Computed values

IrAl in Pm-3m, suspended (110)-oriented film, 1.06 nm in thickness,, 5-atomic-layer slab, ordered O adsorption on the top side at a coverage of 7.9 × 10¹⁴ atoms/cm² by r²SCAN (remark: this method missed its lab check on elements' work functions) -> average work function of the top and bottom surfaces 5.48 eV
an adlayer of atomic Si on Si-terminated CoSi2(111), 1.12 nm² cell by rev-vdW-DF2 (remark: at best metastable in rev-vdW-DF2; lies above a mixture of thinner and denser layers in rev-vdW-DF2) -> φ (coverage 17.0 nm⁻²) 5.08 eV, average Bader charge per adsorbate at a coverage of 17.0 nm⁻² 0.04 e, φ (coverage 18.8 nm⁻²) 4.93 eV, average Bader charge per adsorbate at a coverage of 18.8 nm⁻² 0.06 e
fully strained (unrelaxed in-plane) epitaxial Nb layer on Ag(111), θ = 1 ML by r2SCAN+rVV10 -> WF 5.01 eV, nearest-neighbour distance between first-layer atoms and substrate Ag atoms 2.96 Å, Bader partial charge per atom in the first layer 0.24 e, absolute value of the Hirshfeld-projected spin moment per atom, top layer 0.36 μ_B, d-band center of the top layer relative to the Fermi level 0.64 eV
overlayer of CH3O species on the ScSi(010) slab terminated by both Sc and Si atoms (bulk axes c < a < b), periodic surface cell of 1.16 square nanometres by rev-vdW-DF2 (remark: the surface itself rearranges; the program warned about an electronic state) -> φ (coverage 7.7 nm⁻²) 3.31 eV, average Bader charge per adsorbate at a coverage of 7.7 nm⁻² -0.67 e, φ (coverage 8.6 nm⁻²) 3.46 eV, average Bader charge per adsorbate at a coverage of 8.6 nm⁻² -0.65 e
pseudomorphic Os on Ni(100), 1 monolayer by r2SCAN+rVV10 -> WF 5.66 eV, nearest-neighbour distance between first-layer atoms and substrate Ni atoms 2.57 Å, Bader partial charge per atom in the first layer -0.09 e, absolute value of the Hirshfeld-projected spin moment per atom, top layer 0.05 μ_B, d-band center of the top layer relative to the Fermi level -2.18 eV
surface-bound NH3 on the mixed Al/Ni-terminated (110) plane of NiAl, periodic surface cell of 0.94 square nanometres by rev-vdW-DF2 -> φ (coverage 4.3 nm⁻²) 2.35 eV, average Bader charge per adsorbate at a coverage of 4.3 nm⁻² -0.14 e, φ (coverage 5.3 nm⁻²) 2.23 eV, average Bader charge per adsorbate at a coverage of 5.3 nm⁻² -0.16 e, φ (coverage 6.4 nm⁻²) 2.19 eV, average Bader charge per adsorbate at a coverage of 6.4 nm⁻² -0.18 e
titanium disilicide (TiSi2) in Cmcm, suspended (001)-oriented film, 0.53 nm in thickness,, 3 monolayers by r²SCAN (remark: this method missed its lab check on elements' work functions) -> work function Φ 4.49 eV
clean Al(111), in-plane supercell area: 0.83 nm2 by r2SCAN+rVV10 -> WF 4.19 eV
pseudomorphic Ru on Rh(100), 1 monolayer by r2SCAN+rVV10 -> WF 5.14 eV, nearest-neighbour distance between first-layer atoms and substrate Rh atoms 2.60 Å, Bader partial charge per atom in the first layer 0.06 e, absolute value of the Hirshfeld-projected spin moment per atom, top layer 0.64 μ_B, d-band center of the top layer relative to the Fermi level -1.47 eV
Pt in Fm-3m, free-standing 4.98 nm thick (111) film, 22 atomic layers by r2SCAN on rescaled PBEsol geometries (remark: this method missed its lab check on elements' work functions) -> work function Φ 5.78 eV
TiN in Fm-3m, free-standing 0.96 nm diameter [100] nanowire, 32 atoms per repeat, as Ti16N16 by r²SCAN (remark: this method missed its lab check on elements' work functions; magnetic here, unlike the bulk, perhaps spuriously) -> work function Φ 2.74 eV
fully strained (unrelaxed in-plane) epitaxial Re layer on Mo(100), film thickness of 2 monolayers by r2SCAN+rVV10 (remark: the slab's magnetism may be an artefact) -> WF 4.46 eV, nearest-neighbour distance between first-layer atoms and substrate Mo atoms 2.79 Å, Bader partial charge per atom in the first layer -0.11 e, absolute value of the Hirshfeld-projected spin moment per atom, top layer 0.00 μ_B, d-band center of the top layer relative to the Fermi level -0.96 eV
fully strained (unrelaxed in-plane) epitaxial W layer on Re(0001), film thickness of 2 monolayers by r2SCAN+rVV10 -> WF 5.36 eV, nearest-neighbour distance between first-layer atoms and substrate Re atoms 2.80 Å, Bader partial charge per atom in the first layer 0.21 e, absolute value of the Hirshfeld-projected spin moment per atom, top layer 0.00 μ_B, d-band center of the top layer relative to the Fermi level 0.15 eV
niobium arsenide (NbAs) in I41md, suspended (001)-oriented film, 2.36 nm in thickness,, Nb-terminated upper face, dissimilar lower face, 16 atomic layers by RPBE on rescaled r2SCAN geometries (remark: this method missed its lab check on elements' work functions) -> average work function of the top and bottom surfaces 4.26 eV
nickel disilicide (NiSi2) in Fm-3m, suspended (111)-oriented film, 1.55 nm in thickness,, 15 atomic planes, both surfaces ending in Si 0.78 Å above the adjacent Ni plane as cut by RPBE on rescaled r2SCAN geometries (remark: this method missed its lab check on elements' work functions) -> work function Φ 4.54 eV
TiSi in Pnma, free-standing 0.48 nm diameter [001] nanowire, 6 atoms per repeat, as Ti3Si3 by PBEsol on rescaled r2SCAN geometries (remark: this method missed its lab check on elements' work functions; partly reconstructed from the ideal cut) -> work function Φ 3.82 eV
SiH on Cu(111), periodic surface cell of 0.9 square nanometres by rev-vdW-DF2 -> φ (coverage 8.9 nm⁻²) 4.63 eV, average Bader charge per adsorbate at a coverage of 8.9 nm⁻² 0.07 e, φ (coverage 11.1 nm⁻²) 4.65 eV, average Bader charge per adsorbate at a coverage of 11.1 nm⁻² 0.07 e, φ (coverage 13.3 nm⁻²) 4.53 eV, average Bader charge per adsorbate at a coverage of 13.3 nm⁻² 0.07 e
fully strained (unrelaxed in-plane) epitaxial Au layer on Ir(111), θ = 1 ML by r2SCAN+rVV10 -> WF 5.46 eV, nearest-neighbour distance between first-layer atoms and substrate Ir atoms 2.92 Å, Bader partial charge per atom in the first layer -0.05 e, absolute value of the Hirshfeld-projected spin moment per atom, top layer 0.00 μ_B, d-band center of the top layer relative to the Fermi level -4.02 eV
pseudomorphic Co on Au(111), 2 monolayers by r2SCAN+rVV10 -> WF 4.04 eV, nearest-neighbour distance between first-layer atoms and substrate Au atoms 2.69 Å, Bader partial charge per atom in the first layer 0.23 e, absolute value of the Hirshfeld-projected spin moment per atom, top layer 2.14 μ_B, d-band center of the top layer relative to the Fermi level -2.13 eV
an adlayer of NH2 on Ir(111), 1.03 nm² cell by rev-vdW-DF2 -> φ (coverage 15.5 nm⁻²) 4.08 eV, average Bader charge per adsorbate at a coverage of 15.5 nm⁻² -0.25 e
one Ni atom on free-standing graphene with a divacancy whose 4 rim atoms are replaced by N and O in turn, where it lands, in a periodic sheet of 70 atoms by r2SCAN+rVV10 -> WF, atom side 3.79 eV
W(110) slab, initially bare, with F surface coverage of 14.2 atoms per square nanometre, in-plane supercell area: 0.85 nm2 by RPBE//r2SCAN+rVV10 (remark: r2SCAN+rVV10 missed its lab check on level shifts) -> WF 5.18 eV, work function change upon surface modification 0.53 eV
Ru(0001) surface with adsorbed 1,3-cyclohexadiene, 1.59 nm² cell, chd: 1,3-cyclohexadiene by rev-vdW-DF2 -> φ (coverage 0.6 nm⁻²) 4.56 eV, average Bader charge per adsorbate at a coverage of 0.6 nm⁻² -0.28 e, φ (coverage 1.3 nm⁻²) 4.05 eV, average Bader charge per adsorbate at a coverage of 1.3 nm⁻² -0.35 e, φ (coverage 1.9 nm⁻²) 3.68 eV, average Bader charge per adsorbate at a coverage of 1.9 nm⁻² -0.41 e
atomic C adlayer on Hf/N-terminated HfN(100), periodic surface cell of 1.03 square nanometres by rev-vdW-DF2 (remark: the surface itself rearranges; the program warned about an electronic state) -> φ (coverage 7.8 nm⁻²) 4.28 eV, average Bader charge per adsorbate at a coverage of 7.8 nm⁻² -0.85 e, φ (coverage 9.7 nm⁻²) 3.73 eV, average Bader charge per adsorbate at a coverage of 9.7 nm⁻² -0.82 e